With r2SCAN+rVV10, we obtain for the (001) surface plane of tetragonal KPdPS4 (P4_2/mnm) (outermost layer a half layer of K, subsurface S) a surface energy per unit area of 0.25 J m-2.
With r2SCAN, we obtain for the (210) surface plane of orthorhombic VCoP (Pnma) (outermost layer P, subsurface V) a surface energy per unit area of 2.06 J m-2.
Calculations on the (0001) surface of SrLaZn2Si2 (P-3m1) (ending in half a plane of Sr over ZnSi) with r2SCAN yield a surface energy per unit area of 1.10 J m-2.
Calculations on the (010) surface plane of orthorhombic SrYAgSe3 (Cmcm) (outermost layer Sr, subsurface 2 Se) with r2SCAN+rVV10 yield a surface energy per unit area of 0.77 J m-2.
Calculations on the (001) surface plane of orthorhombic BaP4Te2 (Pnma) (outermost layer Te, subsurface P, P, BaTe and 2 P) with r2SCAN+rVV10 yield a surface energy per unit area of 0.46 J m-2.
With r2SCAN, we obtain for the (100) surface plane of β-Ga2O3 (C2/m) (outermost layer O, subsurface GaO) a surface energy per unit area of 0.68 J m-2.
Calculations on the (10-10) surface plane of hexagonal Y3MnGaS7 (P6_3) (outermost layer a half layer of Mn, subsurface S) with r2SCAN yield a surface energy per unit area of 0.68 J m-2.
Calculations on the (100) surface plane of tetragonal SrRhGe3 (I4mm) (outermost layer SrRhGe3, subsurface SrRhGe3) with r2SCAN yield a surface energy per unit area of 0.89 J m-2.
With r2SCAN, we obtain for the (011) surface of Li4Ce3Ge4 (Immm) (ending in LiCe over Ge) a surface energy per unit area of 1.01 J m-2.
Calculations on the (021) surface plane of orthorhombic CsAgBr2 (Cmcm) (outermost layer Cs, subsurface Br) with r2SCAN+rVV10 yield a surface energy per unit area of 0.33 J m-2.
With r2SCAN, we obtain for the (100) surface plane of orthorhombic YWN2 (Pnma) (outermost layer N, subsurface N) a surface energy per unit area of 2.88 J m-2.
With r2SCAN+rVV10, we obtain for the (10-11) surface of EuIn2P2 (P63/mmc) (ending in half a plane of EuIn2 over In) a surface energy per unit area of 0.90 J m-2.
With r2SCAN, we obtain for the (001) surface plane of orthorhombic BaAl2Si2 (Pnma) (outermost layer Ba, subsurface Si) a surface energy per unit area of 0.82 J m-2.
With r2SCAN, we obtain for the (102) surface plane of tetragonal BaLa2FeS5 (I4/mcm) (outermost layer La, subsurface S) a surface energy per unit area of 0.62 J m-2.
With r2SCAN, we obtain for the (001) surface plane of triclinic Ba3Sb2O6 (P-1) (outermost layer Ba, subsurface Sb) a surface energy per unit area of 0.17 J m-2.
With r2SCAN, we obtain for the (10-10) surface of V2GaC (P63/mmc) (ending in half a plane of C over V2Ga) a surface energy per unit area of 2.85 J m-2.
Calculations on the (0001) surface plane of trigonal BaSr2MgSi2O8 (P-3m1) (outermost layer a half layer of BaO2, subsurface Si) with r2SCAN yield a surface energy per unit area of 1.12 J m-2.
With r2SCAN, we obtain for the (101) surface plane of monoclinic Cu2CdGeSe2S2 (C2) (outermost layer CuS, subsurface CdGeSe2) a surface energy per unit area of 0.47 J m-2.
Calculations on the (111) surface plane of Heusler Ru2MnGa (Fm-3m) (outermost layer a half layer of Ga, subsurface Ru) with r2SCAN yield a surface energy per unit area of 3.01 J m-2.
With r2SCAN, we obtain for the (100) surface plane of tetragonal Mg2NiRh5B2 (P4/mbm) (outermost layer Rh, subsurface Mg) a surface energy per unit area of 2.18 J m-2.
Calculations on the (001) surface of Ba6Si2O (P21/c) (ending in half a plane of O over 2 Ba) with r2SCAN yield a surface energy per unit area of 0.42 J m-2.
Calculations on the (001) surface plane of orthorhombic Ba(NH3)(BH4)2 (Pnma) (outermost layer H, subsurface 2 H) with r2SCAN yield a surface energy per unit area of 0.19 J m-2.
Calculations on the (10-11) surface plane of rhombohedral RbGdS2 (R-3m) (outermost layer a half layer of Rb, subsurface S) with r2SCAN+rVV10 yield a surface energy per unit area of 0.69 J m-2.
Calculations on the (100) surface of HfGe (Fm-3m) (ending in HfGe over HfGe) with r2SCAN yield a surface energy per unit area of 1.00 J m-2.